Calculated properties

1. α-V2Zn2O7: DFT-HSE06 (remark: doubtful) electron effective mass 2.60 m_0
2. BeHgP (space group P6_3/mmc, #194), lattice parameters set to NaBeP values: DFT (LDA) density of states within about 0.2 eV of the Fermi energy 0.273 states/eV per atom